Simulation summary

[r2SCAN] Mo3Ru3Ga2 (R3m), ε_biax = +1% in the (0001) plane: lattice constant a = 4.380 Å, c-axis lattice parameter = 21.06 Å, density ρ = 10.40 g/cm3, mean NN distance = 2.605 Å, shortest bond length from Mo to its first coordination sphere = 2.571 Å, longest center-to-vertex distance in the Mo coordination polyhedron = 2.689 Å
[r2SCAN] Ga7P4Sb3 (R3m): lattice constant a = 4.063 Å, c-axis lattice parameter = 69.85 Å, density ρ = 4.875 g/cm3, mean NN distance = 2.429 Å
[PBE+U] Li6NiOF6 (I4/mmm): lattice constant a = 2.892 Å, c-axis lattice parameter = 28.74 Å
[r2SCAN] La3NOS2 (C2/m): lattice constant a = 15.87 Å, lattice parameter b = 4.086 Å, c-axis lattice parameter = 10.06 Å, density ρ = 5.251 g/cm3, mean NN distance = 2.507 Å, β angle of the conventional unit cell = 97.81 °